First-principles data

Calculations on an O vacancy near the interface of GeO2 on Ge(110) (2.0 Å into the amorphous GeO2 from interface 1, at a site bonded to 2 Ge) with TASK (remark: one site in one model; shallow levels aren't counted) yield a stable charge across the gap of Ge of 0.00 e.